Simulation summary

| formula | symmetry | case | functional | remark | result |
|---|---|---|---|---|---|
| orthorhombic B$_3$As$_2$N | Cmc2$_1$, #36 | - | r2SCAN | - | formation energy per atom -0.15 eV per atom |
| cubic Nb$_3$As | Pm$\bar{3}$n, #223 | - | WC | doubtful | mean density of states in a window of roughly ±0.2 eV centred on E$_F$ 0.559 states/eV per atom |
| cubic Pd$_3$Si | Pm$\bar{3}$m, #221 | - | PBEsol+SOC | - | mean density of states in a window of roughly ±0.2 eV centred on E$_F$ 0.314 states/eV per atom; Fermi-surface average of v$_F$ 2.181 10⁵ m/s |
| VPd5 | Cmmm | - | PBEsol+DMFT | - | largest persistent d-electron local moment in the paramagnet 1.117 μB; largest instantaneous d-shell magnetic moment 2.171 μB; quasiparticle mass enhancement factor m*/m$_b$ 1.691 |
| AgTeF6 | Fm-3m | +2.4% biaxial strain in the (111) plane | r2SCAN | - | cell parameter a 8.624 Å; crystallographic density D$_x$ 3.630 g cm⁻³; average nearest-neighbor distance 2.030 Å; shortest F–neighbor distance in the first coordination shell 1.987 Å; longest F bond length in the first coordination shell 1.987 Å; strain perpendicular to the (111) plane -4.217 % |
| rhombohedral LiK$_2$BiI$_6$ | R3, #146 | - | PBEsol+D3(BJ) | - | hole effective mass (harmonic mean over directions) 0.928 mₑ |
| tetragonal Bi$_2$OS$_2$ | P4/nmm, #129 | - | MACE-MPA-0+D3(BJ) (machine-learned potential) | without LO-TO splitting | highest Γ-point phonon frequency 514 cm-1 |
| orthorhombic Ba$_2$Zn$_3$ | Immm, #71 | - | LDA | doubtful: it relaxed to a cell whose proportions differ from the given one's by over 8% | formation energy per atom -0.15 eV per atom |
| rhombohedral In$_3$Al$_2$P$_3$Sb$_2$ | R3m, #160 | [11$\bar{2}$0]–[0001] shear strain: +2.25% | LDA | - | strain energy E$_s$ 1.116 meV/atom; tangential stress 0.608 GPa |
| rhombohedral Na$_2$HgSnCl$_6$ | R3, #146 | - | PBEsol | - | elastic stiffness coefficient c$_{13}$ 22.82 GPa; elastic stiffness coefficient c$_{33}$ 36.14 GPa; elastic stiffness coefficient c$_{44}$ 8.78 GPa; Poisson's ratio (Voigt–Reuss–Hill average) 0.376; longitudinal sound speed in the polycrystalline material 3.211 km/s; speed of sound (shear waves, polycrystal) 1.432 km/s |
| PbCd4Te5 | Imm2 | - | PET-MAD-S 1.6+D3(BJ) (machine-learned potential) | - | formation energy per atom -0.47 eV per atom |
| cubic perovskite calcium ferrate(IV) | Pm$\bar{3}$m, #221 | - | rVV10+U | without LO-TO splitting | highest Γ-point phonon frequency 584 cm-1 |
| rhombohedral Hg$_5$Se$_4$Te | R3m, #160 | +1.2% [0001] uniaxial strain | LDA | - | mean atomic volume 29.5 Å³/atom |
| orthorhombic GaHI | Immm, #71 | - | PBEsol | - | lowest q = 0 optical phonon frequency ν$_{opt}$ (minus sign if imaginary) -79.56 cm-1; average high-frequency dielectric constant 6.343; long-wavelength index of refraction (isotropic average) 2.519 |
| rhombohedral Ga$_4$P$_3$Sb | R3m, #160 | - | r2SCAN | without LO-TO splitting | highest Γ-point phonon frequency 375 cm-1 |
| orthorhombic Cs$_3$TaS$_2$Se$_2$ | Fmm2, #42 | biaxially strained by +2% in the (001) plane, cell otherwise fixed | r2SCAN | without LO-TO splitting | highest Γ-point phonon frequency 429 cm-1 |
| trigonal AlB$_2$P$_3$ | P3m1, #156 | - | SOGGA | without LO-TO splitting | highest Γ-point phonon frequency 746 cm-1 |
| arsenopyrite-type FeAsTe | - | - | MS0 | - | mean atomic volume 17.6 Å³/atom |
| orthorhombic B$_3$NP$_2$ | Imm2, #44 | - | AM05 | - | m$_e$* 0.38 mₑ |
| HfZr3Ag2 | P4mm | - | vdW-DF3-opt1 | - | formation energy per atom -0.13 eV per atom |
| SrCr2C2 | I4/mmm | - | MACE-MPA-0 (machine-learned potential) | - | elastic stiffness coefficient c$_{44}$ 3.94 GPa; Poisson's ratio (Voigt–Reuss–Hill average) 0.377; longitudinal sound speed in the polycrystalline material 5.315 km/s; speed of sound (shear waves, polycrystal) 2.358 km/s; Debye characteristic temperature from elastic data 325.3 K |
| trigonal CaInGeH | P3m1, #156 | - | PBEsol | - | bulk modulus B 48 GPa |
| tetragonal Al$_2$GeSe | I$\bar{4}$2d, #122 | - | LDA | - | lowest q = 0 optical phonon frequency ν$_{opt}$ (minus sign if imaginary) 80.15 cm-1 |
| monoclinic Ba$_2$CdAl$_2$O$_6$ | C2/m, #12 | - | r2SCAN | - | m$_e$* 0.37 mₑ |
| tetragonal magnesium indium sulfide (MgIn$_2$S$_4$) | P$\bar{4}$2m, #111 | keeping the MgIn$_2$Se$_4$ lattice | PBEsol+D3(BJ) | - | calculated direct gap E$_g$,dir 1.475 eV |
| tetragonal TaPd$_2$Ni | P4/mmm, #123 | under biaxial strain of -2.4% in the (001) plane | vdW-DF2 | - | magnetic moment per atom 0.16 μB per atom |
| cubic ZrPtCuAl | F$\bar{4}$3m, #216 | - | SOGGA11 | - | mean density of states in a window of roughly ±0.2 eV centred on E$_F$ 0.378 states/eV per atom; Fermi-surface average of v$_F$ 3.722 10⁵ m/s |
| trigonal BaPdBiO$_6$ | P312, #149 | - | r2SCAN | - | lowest q = 0 optical phonon frequency ν$_{opt}$ (minus sign if imaginary) 88.51 cm-1 |
| La2AuAl7 | P-4m2 | on the lattice of Sr2AuAl7 | AM05 | doubtful | mean density of states in a window of roughly ±0.2 eV centred on E$_F$ 0.330 states/eV per atom |
| MoB3 | R-3m | +1.6% biaxial strain in the (0001) plane | r2SCAN | - | mean atomic volume 9.3 Å³/atom |
| orthorhombic Ga$_5$AlP$_4$Sb$_2$ | Pmm2, #25 | under biaxial strain of +0.75% in the (001) plane | B1WC | - | calculated direct gap E$_g$,dir 1.113 eV |
| tetragonal Cs$_2$MnCl$_4$Br$_2$ | I4/mmm, #139 | - | HSE06 | without LO-TO splitting | highest Γ-point phonon frequency 348 cm-1 |